Calculated properties

magnesium plutonium oxide (MgPuO4) (#14)
functional: r2SCAN+U
calculated smallest direct band-gap energy Eg,dir: 1.08 eV
calculated E_gap with SO coupling: 1.05 eV

potassium indium bromide (K3InBr4) (#139)
functional: HSE06 hybrid DFT
calculated smallest direct band-gap energy Eg,dir: 3.00 eV
calculated E_gap with SO coupling: 2.90 eV

BaMg5Si3 (Cmcm)
functional: HSE06 hybrid DFT
calculated smallest direct band-gap energy Eg,dir: 0.22 eV
calculated E_gap with SO coupling: 0.06 eV
calculated minimum direct band gap with spin-orbit coupling: 0.22 eV

barium lanthanum cadmium oxide (BaLa2CdO5) (#140)
functional: r2SCAN meta-GGA
calculated smallest direct band-gap energy Eg,dir: 3.37 eV